Task: estimate the SOGGA result for ordered AlSiAs$_{0.5}$P$_{0.5}$ [Cm] (remark: doubtful: it includes the strain energy of another functional's geometry).
Answer: energy of mixing from AlSiP and AlSiAs in the P3m1 structure 1.098 meV/atom